## VOF3 (Cmc2_1), 2D sheet, 2 monolayers
DFT-LDA results
electron affinity: 6.6 eV

## CsAuTeSe2 (C2/c), (001) slab, 14.5 Å thick film
r²SCAN+D4 results
electron affinity: 3.2 eV

## BaMgO2 (Pnma), (010) slab, 8.7 Å thick film
hybrid DFT (HSE06) results
electron affinity: 1.2 eV

## tetragonal GdNbO4, (001) slab, 8.3 Å thick film
DFT (PBEsol) results
electron affinity: 4.1 eV

## K2CdSnS4 (C2), (100) slab, 17.7 Å thick film
HISS results
electron affinity: 3.4 eV

## Sn2HfF8, neutral missing tin atom in a sheet, supercell of 33 atoms
vdW-DF-C09 results
electron affinity: 3.0 eV

## InGa3PSb3 (P1), (010) surface, 4.3 Å film
DFT (r2SCAN) results
electron affinity: 3.7 eV

## AlGeO3 (P-31m), (10-10) slab, 16.8 Å thick film
DFT (PBEsol) results
electron affinity: 3.6 eV

## CaZnO2 (Pnma), (001) slab, 5.3 Å thick film
DFT-LDA results
electron affinity: 3.6 eV

## BiSbSeTe2, 2D sheet
DFT (r2SCAN) results
electron affinity: 4.4 eV

## Cu2InAlTe4 (I-4), (100) slab, 6.1 Å thick film
PBEsol+D3(BJ) results
electron affinity: 3.9 eV

## Hf2SnS5Se, 2D sheet
HSEsol results
electron affinity: 5.3 eV

## InAlO3, (100)-cut slab, about 10 Å thick, orientation given in the ordered crystal's axes, with selenium in place of the outermost oxygen
hybrid DFT (HSE06) results
electron affinity: 4.3 eV

## Sn4TeS7 (P3m1), sheet, 2 layers
DFT-LDA results
remark: doubtful
electron affinity: 5.9 eV

## Pt3TeS5 (Cm), 2D sheet, 2 monolayers
DFT-LDA results
remark: doubtful
electron affinity: 4.5 eV

## InAl2Sb3 (Cc), (010) slab, 6.7 Å thick film
DFT (r2SCAN) results
electron affinity: 4.6 eV